rev-vdW-DF2 predicts that the SiCl₃/Cu(111) adsorption system has a nearest-neighbour Si_ads–Cu_surf distance of 2.25 Å, a nearest-neighbour Cl_ads–Cu_surf distance of 2.64 Å and a longest intra-adsorbate Cl-Si bond length of 2.15 Å.